When O-site N near the a-SiO₂/a-InGaZnO₄ interface (d = 0.8 Å from interface 1 into a-InGaZnO₄, first shell 1 Ga / 1 In / 1 Si) is calculated with HSE06 (remark: one site in one model; a metastable level; the glass itself may hold the carrier; includes a wider rearrangement of the stack; not converged with the cell's size; an unsure charge correction; this method missed its lab check), the E(+5/0) − EV, with EV of amorphous InGaZnO₄ is 2.25 eV, the E(+4/+3) − EV, with EV of amorphous InGaZnO₄ is 1.99 eV, the trap level (+4/+3) below EC of a-InGaZnO₄ is 0.63 eV, the E(+4/+3) − EV, with EV of amorphous SiO₂ is 2.37 eV and the trap level (+4/+3) below EC of a-SiO₂ is 5.10 eV.